Simulation summary

With r2SCAN, we obtain for tetragonal La₂IrIn₈ in P4/mmm an interband ε2 (3 eV) of 9.2 and an interband ε2 (5 eV) of 8.8.

Calculations on Eu2Mg3H10 in C2/m with r2SCAN yield an elastic constant (C11) of 98.2 GPa, an elastic constant (C12) of 19.5 GPa, an elastic constant (C13) of 26.1 GPa, an elastic constant (C22) of 90.8 GPa, an elastic constant (C23) of 33.1 GPa and an elastic constant (C33) of 72.2 GPa.

Calculations on monoclinic CuMg₂Cl₆ in C2/m with r²SCAN+U+rVV10 yield a quadrupole coupling size (Mg) of 3.59 MHz and a highest NQR line (Mg) of 1.05 MHz.

With r2SCAN, we obtain for monoclinic Zr₃FeSi₃ in C2/m a states at the Fermi level of 0.42 per eV per atom.